Computed values

Calculations on Sr2Cu3ZnAs4 (space group P-4m2) with r2SCAN meta-GGA yield a copper 3d occupation number per atom of 9.8, an occupied Cu 3d band centre relative to EF of -3.20 eV, a zinc 3d occupation number per atom of 10, an occupied Zn 3d band centre relative to EF of -7.98 eV, an arsenic 4s occupation number per atom of 1.8 and an occupied As 4s band centre relative to EF of -11.30 eV.